Computed values

- Ca6Sn2NF [I4/mmm], As substituting for Sn, 1 in 6: HSE (remark: doubtful: it includes the strain energy of another functional's geometry) ΔE_sub 0.19 eV
- CuCl4 [C2/m]: r²SCAN+D3(BJ) largest local magnetic moment (spin contribution) 0.536 μ_B, median optical transition energy 8.412 eV
- Mg2TeO5 [C2/c], neutral Mg-on-Te antisite (Mg_Te), 48 atoms per supercell: optB86b-vdW net spin magnetisation per cell 4 μ_B, largest local magnetic moment (spin contribution) 0.650 μ_B
- Pt5Ag3 [Cm], neutral vacancy on the Pt sublattice (V_Pt) (site 3 of 3), 32 atoms per supercell: r²SCAN mean radial shift ⟨Δr⟩ of the defect's first neighbours (negative if inward) -0.041 Å, maximum atomic displacement in the host lattice 0.178 Å
- Y3Sb2S [P-3m1]: DFT-LDA average DOS within approximately ±0.4 eV of the Fermi level 0.305 states/eV per atom
- V2MoGe2 [P4/mbm]: r²SCAN unit cell dimension a 6.588 Å, cell length c 3.307 Å, D_calc 7.938 g/cm3, average nearest-neighbor distance 2.505 Å, mean bond length at the V site for 6-fold coordination 2.553 Å
- Ag2CuAl2 [Fmmm]: rVV10 mean atomic volume 16.2 Å^3/atom
- HfO2 [C2/m], (001) slab, 8.1-Å-thick slab: GGA-PBEsol computed E_g (direct) 4.359 eV [expt.: bulk HfO2 (phase not stated): smallest direct gap 5.9 eV]
- Hf2VCN2 [P3m1]: GGA-PBEsol average DOS within approximately ±0.4 eV of the Fermi level 0.397 states/eV per atom
- Fe2TlS2 [I4/mmm], (100) slab, 7.3-Å-thick slab: BEEF-vdW average DOS within approximately ±0.2 eV of the Fermi level 0.633 states/eV per atom
- MgHfAl2 [P4/mmm], Ag substituting for Mg (Ag_Mg), 1/8 substitution: OFR2 average DOS within approximately ±0.4 eV of the Fermi level 0.313 states/eV per atom
- Ti3InS6 [R-3], neutral vacancy on the Ti sublattice (V_Ti) (site 1 of 2), 40-atom supercell, referenced to the pure elements: rMS-RPBEl (remark: doubtful: it includes the strain energy of another functional's geometry) energy of formation 4.83 eV
- α-NaAlH4, (101) slab, 13.5-Å-thick slab: HISS computed E_g 6.08 eV
- CaPd4In2 [P42/mnm], (100) slab, 7.8-Å-thick slab: HSE (remark: doubtful) average DOS within approximately ±0.2 eV of the Fermi level 0.398 states/eV per atom
- V3B2 [P4/mbm], Pb substituting for vanadium (Pb_V) (6-fold site), 1/18 substitution: r²SCAN+SOC average DOS within approximately ±0.4 eV of the Fermi level 0.403 states/eV per atom
- BaSrCu2Si2 [P-3m1]: PET-OMAD-S (machine-learned potential) (remark: without LO-TO splitting) highest Γ-point phonon frequency 294 cm⁻¹